Computed values

[the study of a defect (r²SCAN, against HSE06's band edges)] LiBaScS3 [Cmcm], H at an interstitial site: defect formation energy of interstitial hydrogen in the +1 charge state for EF at the top of the valence band = -0.07 eV, E_f(defect) at EF = (EV + EC)/2 for the most favorable chemical potentials = 1.14 eV
[r²SCAN+rVV10, against HSE06's band edges] MgHg4Te5 [I-4m2], H at an interstitial site: defect formation energy of interstitial hydrogen in the +1 charge state for EF at the top of the valence band = 1.02 eV
[r²SCAN, against HSE06's band edges] LaB3C3 [Pm-3n], H at an interstitial site: defect formation energy of interstitial hydrogen in the +1 charge state for EF at the top of the valence band = 2.38 eV
[r²SCAN, against HSE06's band edges] orthorhombic BaSi2 [Pnma], interstitial H: defect formation energy of interstitial hydrogen in the +1 charge state for EF at the top of the valence band = 0.42 eV
[r²SCAN, against HSE06's band edges] ullmannite-type BiIrS, H at an interstitial site: defect formation energy of interstitial hydrogen in the +1 charge state for EF at the top of the valence band = 0.86 eV
[r²SCAN+rVV10, against HSE06's band edges] Hg3W8S16 [P-3m1], H at an interstitial site: defect formation energy of interstitial hydrogen in the +1 charge state for EF at the top of the valence band = 0.15 eV
[r²SCAN, against HSE06's band edges] LuZnAsO [R-3m], H at an interstitial site: defect formation energy of interstitial hydrogen in the +1 charge state for EF at the top of the valence band = 1.91 eV
[r²SCAN+rVV10, against HSE06's band edges] yttrium oxytelluride [P-3m1], H at an interstitial site: defect formation energy of interstitial hydrogen in the +1 charge state for EF at the top of the valence band = 1.52 eV
[r²SCAN+rVV10, against HSE06's band edges] Te17Se12 [P1], interstitial H: defect formation energy of interstitial hydrogen in the +1 charge state for EF at the top of the valence band = 0.64 eV
[r²SCAN+rVV10, against HSE06's band edges] BAs [R-3m], interstitial H: defect formation energy of interstitial hydrogen in the +1 charge state for EF at the top of the valence band = 1.77 eV
[r²SCAN, against HSE06's band edges] Ag2S [P212121], interstitial H: defect formation energy of interstitial hydrogen in the +1 charge state for EF at the top of the valence band = 0.41 eV
[r²SCAN+rVV10, against HSE06's band edges] TaTe2Cl6 [P-1], H at an interstitial site: defect formation energy of interstitial hydrogen in the +1 charge state for EF at the top of the valence band = -0.47 eV
[r²SCAN+rVV10, against HSE06's band edges] Hg4GeS6 [Cc], H at an interstitial site: defect formation energy of interstitial hydrogen in the +1 charge state for EF at the top of the valence band = -0.40 eV
[r²SCAN, against HSE06's band edges] NaCl-type magnesium telluride, H at an interstitial site: defect formation energy of interstitial hydrogen in the +1 charge state for EF at the top of the valence band = 1.05 eV
[the study of a defect (r²SCAN+rVV10, against HSE06's band edges)] Li2TaNbO4 [Amm2], H at an interstitial site: defect formation energy of interstitial hydrogen in the +1 charge state for EF at the top of the valence band = 1.50 eV, E_f(defect) at EF = (EV + EC)/2 for the most favorable chemical potentials = 2.74 eV
[r²SCAN, against HSE06's band edges] HgCdTeSe [R3m], H at an interstitial site: defect formation energy of interstitial hydrogen in the +1 charge state for EF at the top of the valence band = 0.92 eV
[r²SCAN+rVV10, against HSE06's band edges] In3SnTe3I2 [P3m1], H at an interstitial site: defect formation energy of interstitial hydrogen in the +1 charge state for EF at the top of the valence band = 1.44 eV
[r²SCAN, against HSE06's band edges] Be2Si2SbAs3 [Pmma], interstitial H: defect formation energy of interstitial hydrogen in the +1 charge state for EF at the top of the valence band = 1.74 eV
[r²SCAN+rVV10, against HSE06's band edges] OsAs4 [P21/c], interstitial H: defect formation energy of interstitial hydrogen in the +1 charge state for EF at the top of the valence band = 0.88 eV
[r²SCAN+rVV10, against HSE06's band edges] Y2CI2 [R-3m], interstitial H: defect formation energy of interstitial hydrogen in the +1 charge state for EF at the top of the valence band = -0.80 eV